bare monoclinic HfO2(-111), surface O atom (bonded to 2 Hf, and to Ti of the adsorbate; 0.1 Å above the adsorbate-free surface's top heavy atom) beside intact adsorbed TiCl4, coverage 0.76 per nm²; HSE06 ΔSCF on r2SCAN+rVV10 geometries (remark: its lab check passed, but had no case like this); oxygen 1s ionisation energy referred to the adsorbate-free surface's vacuum level after calibration against a single measured line 536.30 eV; O 1s binding energy shift relative to the substrate peak 0.81 eV
bare Co(0001) surface, O atom (bonded to H and C, and to Co of the surface) of intact adsorbed iPrOH, surface coverage 1.19 nm⁻²; RPBE ΔSCF on r2SCAN+rVV10 geometries (remark: the hole is probably overscreened in this small cell); EB(O 1s) (EF = 0, calibrated to one experimental line) 532.75 eV
TiN(111), with a full layer of O in the places of the next N, and H on one O in three, O atom (bonded to Ru) of intact adsorbed RuO4, coverage 1.08 per nm²; RPBE ΔSCF on r2SCAN+rVV10 geometries (remark: its lab check passed, but had no case like this; an idealized termination; partly dissociated, with a bond stretched by over 18%; a bond of the surface opens; a charge-transfer final state, so the main line may lie higher); EB(O 1s) (EF = 0, calibrated to one experimental line) 530.24 eV
surface-hydroxylated m-ZrO2(-111) (4.5 OH_br/nm²), O atom (in C9H17N2O3Zr; bonded to O and C; one of 2 alike) of the adsorbed product of the step O-Zr(C5H5)(NMe2)2* + O3 → O-Zr(NMe2)2(C5H5O3)* (earlier: ZrCp(NMe2)3 binds at O-H and loses NMe2 as HNMe2), surface coverage 0.75 nm⁻²; PBEsol ΔSCF on r2SCAN+rVV10 geometries (remark: its lab check passed, but had no case like this; the product may have lower forms; less sure, as electrons probably drifted into a level that the hole pulls down); oxygen 1s ionisation energy referred to the adsorbate-free surface's vacuum level after calibration against a single measured line 538.13 eV; O 1s binding energy shift relative to the substrate peak 3.30 eV
metal-insulator-metal stack of monoclinic (010) HfO2 with (001) TiN electrodes, O atom (bonded to 1 Hf at 1.94 Å, 1 Ti at 2.00 Å and 1 Y at 2.10 Å; bonded to the added Y; 1.9 Å into the monoclinic HfO2(010) from the electrode's outer plane) at Y on Hf's site (2.8 Å into the monoclinic HfO2(010) from the electrode's outer plane) in a stack; LAK ΔSCF on r2SCAN geometries (remark: atoms' shifts narrowly missed their lab check; one small model of the interface; the stack has a lower, rebuilt form; the oxide's binding energies are probably too high); EB(O 1s) relative to EF, calibrated to one measured peak 530.47 eV
H/Si(100)-(2×1) (1 ML, one H per dimer atom), O atom (in C4H9O; bonded to C, and to Si of the surface) of reacted butanal (turned into C4H9O (with H from the slab, on Si)), surface coverage 0.85 nm⁻²; r2SCAN ΔSCF on r2SCAN+rVV10 geometries (remark: other products may be lower); oxygen 1s ionisation energy referred to the adsorbate-free surface's vacuum level after calibration against a single measured line 536.18 eV
dried a-SiO2 slab with a free OH coverage of 1.4 nm⁻² and strained Si exposed at the surface, O atom (bonded to H and O; donating an H bond to O) of intact adsorbed H2O2, surface coverage 0.69 nm⁻²; PBEsol ΔSCF on r2SCAN+rVV10 geometries (remark: its lab check passed, but had no case like this; one small patch, and a learned potential made the glass; the surface is metastable, as it has a lower form; less sure, as electrons probably drifted into a level that the hole pulls down); oxygen 1s ionisation energy referred to the adsorbate-free surface's vacuum level after calibration against a single measured line 539.99 eV; O 1s binding energy shift relative to the substrate peak 1.82 eV
hydroxylated α-Al2O3(0001), with 15.3 bridging OH per nm², surface O atom (bonded to H and 2 Al; accepting an H bond from O; level with the surface's top heavy atom; one of 21 alike); HSE06 ΔSCF on r2SCAN+rVV10 geometries; oxygen 1s ionisation energy referred to the vacuum level and calibrated against one measured line 535.82 eV; O 1s binding energy shift relative to the substrate peak 1.66 eV